When a Zn atom (bonded to 4 O; 3.07 Å from the defect) at interstitial H (charge -1; as H on metal; nearest metals Zn at 1.6 Å, Zn at 1.8 Å, Ga at 2.5 Å, Zn at 3.1 Å and Zn at 3.3 Å) in amorphous In-Ga-Zn-O (In:Ga:Zn = 1:3:6) is calculated with r2SCAN (remark: not checked against measurements; a learned potential made the glass; usually not the lowest form at this charge; without the cell's charged background, about 0.2 eV higher per unit of positive charge; with the core hole its sign may differ), the ΔEB(Zn 1s, initial state) with respect to the pristine-film Zn average is 0.07 eV and the Zn 1s BE shift (initial state only, same atom, defective minus pristine) is 0.13 eV. When GeH2(OH)–SiH3 + H3O⁺(aq) (Ge–Si acid hydrolysis, SiGe cluster model) (reactants plus 3 explicit H2O, etchant conc. 1 M, direct non-adduct route) is calculated with LC-ωPBE-D3(BJ)/SMD//B3LYP-D4 (remark: this method missed its lab check; probably too high, as the hydronium must stay beside the bond), the Gibbs free energy of the reactant complex relative to the separated reactants at 25 °C is 20.0 kJ/mol, the relative Gibbs energy of the TS at 25 °C (Ge-O formation, Ge-Si cleavage and 4 H transfers, separated reactants = 0) is 209.5 kJ/mol and the Gibbs free energy of the product complex relative to the separated reactants at 25 °C is 8.4 kJ/mol. When the reaction Ti(CH3CH(CH3)O)4* → Ti(CH3CH(CH2)O)(CH3CH(CH3)O)3* + H* on Si/Ti-terminated Ti5Si3(0001) is calculated with harmonic transition-state theory on r2SCAN+rVV10//rev-vdW-DF2 (remark: the same calculation in rev-vdW-DF2 missed its lab check on barriers; run without spin, with rev-vdW-DF2's change with spin added; the program warned about an electronic state), the log10 k_fwd (s⁻¹) at 200 °C is 4.8, the log10 k_fwd (s⁻¹) at 300 °C is 6.2, the log10 k_fwd (s⁻¹) at 400 °C is 7.1, the base-10 logarithm of the per-site reverse rate constant in s⁻¹ at 300 °C and unit coverages is -5.9 and the log10 of the reaction probability per incident gas molecule at 300 °C is 0.0. We ran rev-vdW-DF2 on Al/Cu-terminated θ-CuAl2(101) with adsorbed cyclo[CCH2CH2CHCHCH2CH2CH] (remark: this method missed its lab check) and found that its energy of formation from CH4(g) and H2(g) is 7.67 eV. When interstitial H in amorphous In-W-O with an In/W atomic ratio of 14/1 is calculated with DD-PBE0 (remark: a learned potential made the glass; not checked against measurements; single trapped electrons weren't searched, and may be lower in hybrids), the standard deviation across samples of the (+1/-1) charge transition level, using the most stable site for each charge state (hydride only for charge -1) is 0.17 eV. When an O atom (neighbours In at 2.10 Å (which has 5 O), In at 2.18 Å (5 O), In at 2.19 Å (3 O), In at 2.29 Å (5 O); 2.51 Å from the defect) at an O vacancy holding two H (charge 0; as two H on metals; the missing O was bonded to 4 In; nearest metals In at 2.1 Å, In at 2.2 Å, In at 2.4 Å, In at 2.9 Å and In at 3.9 Å) in amorphous In2O3 is calculated with r2SCAN ΔSCF (remark: not checked against measurements; a learned potential made the glass), the O 1s core-level binding energy shift relative to the O average in the defect-free film is 0.22 eV. When an O–S defect pair (O_i–S_Si) in diamond cubic elemental silicon (ground-state configuration in each charge state) is calculated with HSE06, the (+/0) thermodynamic transition level above the valence band edge is 0.79 eV, the shift per unit pressure of the (+1/0) defect level measured from the valence band edge, ET − EV is -58 meV/GPa and the pressure dependence of the (+1/0) level depth below EC, d(EC − ET)/dP is 40 meV/GPa. When Mg-site Tc (TcMg) in rock-salt magnesia (total magnetic moment 2 μB for q = +3 and 3 μB for q = +2) is calculated with r2SCAN (remark: one charge would lose its carrier to a band; such barriers missed their lab check, and real ones can be far lower), the ΔEb for hole capture, q = +2 (classical, from potential energy curves along the configuration coordinate) is 0.48 eV. We ran HSE06 at r2SCAN's lattice on a H–B defect pair (H_i–B_C) in 3C-carborundum (F-43m) (3C structure, 0 charge state, C2v site symmetry) and found that its B–H bond length at the defect is 1.187 angstrom. When the reaction Hf-O + H2 → Hf-H + H-O of one molecule with one Hf-O bond in amorphous La2Hf2O7 (at one 1.98 Å bond picked for a low transition state, with the attacked Hf bonded to 6 O, and the leaving O to 1 Hf and 2 La at angles of 106° and 128° to the bond) is calculated with rev-vdW-DF2 on r2SCAN+rVV10 geometries (remark: barely checked against measurements; a learned potential made the glass; other bonds change too; probably about 0.2 eV too low, to judge by coupled cluster on molecules; the search is unsure in glasses with a metal; the attacked bond doesn't fully break), the energy barrier relative to the most stable pre-reaction complex at the bond is 0.76 eV. When the gas-phase ion-pair formation e⁻ + Ni(CO)2(NCMe) → Ni(CO)(NCMe)⁻ (rearranged) + CO⁺ + e⁻ (NCMe: acetonitrile) is calculated with PBE0-D3(BJ)//ωB97X-D3(BJ) (remark: not checked against measurements; the double hybrid and the other functionals disagree), the thermochemical onset at 0 K is 14.74 eV. When the reaction Zr* + 4 F* + NMe3(g) → Zr vacancy + ZrF4(NMe3)(g) at a top Zr atom (originally bonded to 6 F; already out on the surface, 6.4 Å from its lattice site) on fluorinated m-ZrO2(-111) with 18.0 F/nm² (for a reconstructed variant of the surface, lateral cell area 1.33 nm²) is calculated with RPBE//r2SCAN+rVV10 (remark: not checked against measurements; the surface has many rebuilt forms, and lower ones may exist; the surface is metastable, as it has a lower form), the overall reaction energy, normalized per atom removed is 0.32 eV. When a C atom (bonded to 2 F, and to 2 Mo of the surface) of intact adsorbed CF2 on O-covered Mo(110) (0.50 ML, threefold sites, 2×1) (at a coverage of 0.89/nm²) is calculated with PBEsol ΔSCF on r2SCAN+rVV10 geometries (remark: its lab check passed, but had no case like this), the C 1s core-level binding energy relative to EF (calibrated against one experimental peak) is 286.23 eV. We ran r2SCAN on an O atom (bonded to 3 Ga; 2.47 Å from the defect) at interstitial H (charge +1; as a hydroxyl; nearest metals Ga at 2.5 Å, Ga at 2.5 Å, Ga at 2.7 Å, Ga at 2.9 Å and Ga at 3.1 Å) in amorphous Ga2O3 (remark: such values missed their lab check; a learned potential made the glass) and found that its ¹⁷O quadrupole coupling constant (C_Q) is 5.76 MHz and its ηQ is 0.52. We ran r2SCAN ΔSCF on HSE06 geometries on a Hf atom (bonded to 8 O at 2.00 to 2.60 Å; 3.4 Å from the defect's centre; 3.0 Å into the amorphous HfO2 from the interface) at an O vacancy with added N (charge +5; 0.3 Å into the amorphous HfO2 from the interface) in a stack of amorphous InGa3Zn2O8 with an amorphous HfO2 overlayer (remark: atoms' shifts narrowly missed their lab check; one small model of the interface; includes a wider rearrangement of the stack; atoms move off their sites; the frozen core made Hf's shifts 21% too large in test molecules) and found that its Hf 4f BE shift vs. the same atom without the defect is 0.61 eV. We ran ωB97M-V/C-PCM//B3LYP-D4 on the aqueous cleavage of the As-O bond of As(OH)2-OAs(OH)2 (a cluster model of the native oxide of a III-V compound of As) by OH⁻ (associative attack at 1 molar etchant, with 3 more water molecules included explicitly) (remark: this method missed its lab check; the change with temperature is unreliable) and found that its base-10 logarithm of the per-bond Eyring rate in s⁻¹ at 80 °C and an etchant concentration of 1 mol L⁻¹ is 6.3.